Simulation summary

DFT (r2SCAN) predicts that Pd5Cu2In [I4/mmm] has a formation energy of -0.25 eV per atom.

DFT (r2SCAN) gives CaLaZnSn [F-43m] a states at the Fermi level of 0.76 per eV per atom.

r2SCAN shifted to the HSE06 gap predicts that KB5O7(OH)2 [P21/c] has a refractive index at 589 nm (at 4° from a) of 1.49, a refractive index at 589 nm (along b) of 1.51 and a refractive index at 589 nm (nearly perpendicular to the ab plane) of 1.56.

r2SCAN+rVV10 predicts that orthorhombic CuScSnTe3 [Pnma] has an electrons per atom (filled shells, Cu 3d) of 9.8, a band centre from the valence band top (filled shells, Cu 3d) of -2.61 eV, an electrons per atom (filled shells, Sc 3d) of 1.8, a band centre from the valence band top (filled shells, Sc 3d) of -2.47 eV, an electrons per atom (filled shells, Sn 5s) of 1.9 and a band centre from the valence band top (filled shells, Sn 5s) of -6.44 eV.